Simulation summary

Compound  Space group  System  Theory  Remark  Result  measured
Ca2PdIn  Fm-3m  wavelength: 633, thickness: 10  PBE, from the optical spectrum  -  plasma energy of the free electrons 5.91 eV  -
rock-salt thorium monoselenide  -  -  PBEsol  -  net magnetic moment 0.0 μB per atom  -
Zr2MoTc3  R-3m  -  r2SCAN  -  net magnetic moment 0.0 μB per atom  -
Ag6SbAsS6  R3  -  r2SCAN  -  density 5.51 g/cm³; energy above competing phases 7 meV/atom; cohesive energy 3.07 eV/atom  -
Na5NpO6  C2/m  -  r2SCAN  without LO-TO splitting  highest zone-center phonon frequency 685 cm⁻¹  -
CsRbSn2Bi2  P-6m2  -  r2SCAN+rVV10  -  formation energy -0.4 eV per atom  -
SrNi2As2  I4/mmm  -  r2SCAN  -  mean ε2 of the transitions between bands from 800 to 2500 nm 25.6; mean absorption of a small sphere in water from 700 to 1350 nm 8.7 μm² per μm³; mean absorption of a small sphere in water from 400 to 700 nm 28.8 μm² per μm³  -
zinc telluride (ZnTe)  -  -  r2SCAN+rVV10  -  density 5.70 g/cm³; energy above competing phases -363 meV/atom; cohesive energy 2.63 eV/atom  density = 5.636 g/cm³ (300 K), cohesive energy = 2.28 eV per atom (heats of formation)
BaPdS2  Cmcm  -  r2SCAN  -  calculated least direct gap 0.43 eV  -
Ti2TaRu3  P-3m1  -  PBEsol  -  density 11.00 g/cm³; states at Fermi level 0.50 per eV per atom  -
Zr2MoPd  Fm-3m  -  r2SCAN  -  density 8.70 g/cm³; energy above competing phases 66 meV/atom; states at Fermi level 0.40 per eV per atom  -
Rb3PdAuO4  Cmcm  -  r2SCAN  -  volume 20 Å³ per atom  -